{"compound": "monoclinic H2K2S", "space_group": "C2/c", "method": "r2SCAN+D3(BJ)", "mean electronic relative permittivity": 3.042, "long-wavelength refractive index (mean over directions)": 1.744}